Computed values

[r²SCAN] Lu1 Pt2 Th1 (space group P-1): density ρ = 14.57 g/cm3, cohesive energy of the solid = 6.76 eV atom⁻¹, DOS at the Fermi level = 0.666 per eV per atom